1. an isolated pair of neutral Ti and Os atoms, lowest electronic state found, relative to the separate atoms: scalar-relativistic LDA (remark: not checked against measurements; lacks spin-orbit coupling, which matters here) two-body interaction energy at 1.6 Å separation -5.526 eV, two-body interaction energy at 1.8 Å separation -8.223 eV
2. neutral Ru atom interacting with a neutral I atom in vacuum, lowest-energy electronic solution found, vs. two non-interacting atoms: scalar-relativistic r2SCAN (remark: not checked against measurements) two-body interaction energy at 1.4 Å separation 47.73 eV, two-body interaction energy at 1.5 Å separation 30.28 eV, two-body interaction energy at 1.6 Å separation 18.57 eV, two-body interaction energy at 1.8 Å separation 5.625 eV, two-body interaction energy at 2 Å separation 0.066 eV, two-body interaction energy at 2.2 Å separation -2.155 eV
3. neutral He atom interacting with a neutral Cu atom in vacuum, lowest-energy electronic solution found, vs. two non-interacting atoms: scalar-relativistic MP2 (remark: not checked against measurements) two-body interaction energy at 0.05 Å separation 11416.9 eV, two-body interaction energy at 0.07 Å separation 7175.3 eV, two-body interaction energy at 0.1 Å separation 4217.0 eV, two-body interaction energy at 0.125 Å separation 2955.8 eV, two-body interaction energy at 0.15 Å separation 2169.8 eV, two-body interaction energy at 0.2 Å separation 1259.9 eV
4. neutral Li atom interacting with a neutral Xe atom in vacuum, lowest-energy electronic solution found, vs. two non-interacting atoms: scalar-relativistic r2SCAN (remark: not checked against measurements) two-body interaction energy at 0.8 Å separation 97.72 eV, two-body interaction energy at 0.9 Å separation 66.31 eV, two-body interaction energy at 1 Å separation 46.72 eV, two-body interaction energy at 1.1 Å separation 33.68 eV, two-body interaction energy at 1.2 Å separation 24.50 eV, two-body interaction energy at 1.3 Å separation 17.80 eV